We ran r2SCAN on TiPt₂Zn₂ (space group Cmmm) and found that its real relative permittivity (n² − k²) at 633 nm is -2.7 and its optical dielectric constant (imaginary part, 633 nm) is 16.
When TiNbGe (space group I4/mmm) is calculated with r2SCAN, the germanium 4p occupation number per atom is 3.1 and the band center ε_4p − E_F of occupied Ge states is -3.04 eV.
We ran r²SCAN+rVV10 on RbKIn₂Br₄ (space group P2/m) and found that its indium 5p occupation number per atom is 0.8, its bromine 4p occupation number per atom is 5.6 and its occupied Br 4p band center relative to the valence band maximum is -2.13 eV.
When AgGa₃Al (space group P6₃mc) is calculated with r2SCAN, the resistivity–mean free path product along the worst axis is 8.46 ×10⁻¹⁶ Ω m².
When BaGdCuFeO5 (space group P4mm) is calculated with r²SCAN+U, the energy above the ground-state hull is 0.0 meV atom⁻¹ and the density is 7.00 g/cm3.
When Cu₃FeCmTi₃O₁₂ (space group R3̄) is calculated with r²SCAN+U, the V_zz(Cu) is -11.1 ×10²¹ V/m², the EFG asymmetry parameter η at the Cu site is 0.22, the Cu NQCC (absolute value) is 58.9 MHz, the highest ν_NQR(Cu) is 29.7 MHz, the V_zz(Fe) is -0.88 ×10²¹ V/m² and the EFG asymmetry parameter η at the Fe site is 0.00.
When ordered SrGa₃.₅Al₀.₅ (space group P4̄m2) is calculated with r2SCAN, the ΔE_f is -0.5 eV atom⁻¹.
When Sr₂Au₅Sn₂ (space group C2/m) is calculated with r2SCAN, the shear modulus is 13.9 GPa, the Young's modulus of elasticity is 38.6 GPa, the Poisson's ratio ν is 0.39, the density is 10.2 g/cm3, the modulus of hydrostatic compression is 53.8 GPa and the elastic anisotropy index Aᵁ is 3.2.